{"formula": "K2CuNiF6", "sg": "I4/mmm, #139", "case": "zinc on the copper site (Zn(Cu)), 1/4 substitution", "xc": "r²SCAN", "cell spin magnetic moment [μB]": 10.97, "maximum local spin moment [μB]": 1.770}
{"formula": "Ga2AlP3", "sg": "Cc", "case": "(010) surface, 17.3 Å film", "xc": "HSE06", "calculated min. direct gap [eV]": 2.429}
{"formula": "alpha-B", "sg": "R-3m, #166", "xc": "r²SCAN", "calculated band gap Eg [eV]": 1.6, "experiment": "B (phase not stated): band gap = 1.45 eV"}
{"formula": "Hf4NbC5", "sg": "I4/m, #87", "xc": "PBEsol+DMFT", "calculated band gap Eg [eV]": 0.0}
{"formula": "CsK2Br3", "sg": "Immm, #71", "case": "neutral cesium antisite on the potassium site (Cs(K)), vs. pure elements, 30 atoms/cell", "xc": "r²SCAN", "E_form [eV]": 0.0}
{"formula": "SnO", "sg": "Pca21", "xc": "r²SCAN+rVV10", "hole eff. mass (directional harmonic avg.) [m_0]": 0.830}
{"formula": "Pd5AuIn2", "sg": "I4/mmm, #139", "xc": "r²SCAN", "remark": "doubtful", "electronic density of states near the Fermi level (within about 0.4 eV) [states/eV per atom]": 0.461}
{"formula": "TaMoReS6", "case": "neutral molybdenum antisite on the sulfur site (Mo(S)) (next to 1 Re and 2 Ta) in a sheet, calculated in a cell of 27 atoms", "xc": "r²SCAN+rVV10", "cell spin magnetic moment [μB]": 2, "maximum local spin moment [μB]": 1.857}